DFT results

orthorhombic ZrPtSiGe in Pmm2 was studied in MACE-MPA-0 (machine-learned potential) (remark: doubtful: the cell and its end members may not have kept one structure), where its ΔE_mix vs. Pmma ZrPtSi2 and Pmma ZrPtGe2 equals 10.78 meV atom⁻¹.